First-principles data

Calculations on the (010) surface of Sr5Zn6 in Cmmm with DFT (r2SCAN) yield a surface energy of 0.4 J/m².